Calculated properties

Compound  Symmetry  System  Method  Result  measured
Zn5NiO6  C2/m, No. 12  +1.5% shear, axes [100] and [010]  rigid-ion Morse (force field)  strain energy Es 0.740 meV atom⁻¹; stress in shear 1.740 GPa  -
ramsdellite-type TiO2  -  cell parameters taken from ZrO2  HSE06+BSE  Eb^exc of the direct-exciton ground state 0.529 eV; optical gap (lowest bright exciton) 3.998 eV; n(589 nm) with excitonic effects 2.588  unstrained TiO2 (anatase, I41/amd): refractive index = 2.5 (visible light, approximate average value); unstrained TiO2 (rutile, P42/mnm): exciton binding energy = 6 meV
BeZn3S4  R3m, No. 160  -  PBEsol  E_form -0.9 eV/atom  -
ZrMoSe3Te  P3m1, No. 156  under an applied pressure of 4 GPa  rVV10  volume 23 Å³ per atom  -